TiTaN2 (space group P-6m2)
functional: DFT-PBE
density of states within about 0.4 eV of the Fermi energy: 0.430 states/eV per atom